Within DFT-r2SCAN, a neutral Al vacancy in Al5O6(BO3) (space group Cmc21) (site 4a at 0 0.06 0.0, Al-rich) is found to have a defect formation energy of 13.13 eV. A neutral yttrium vacancy in Cu$_{4}$ScY$_{3}$ (space group P4/mmm, tetragonal) (Wyckoff position 2g (0, 0, 0.26), Y-rich limit) was studied in DFT-r2SCAN, where its defect formation energy equals 1.92 eV.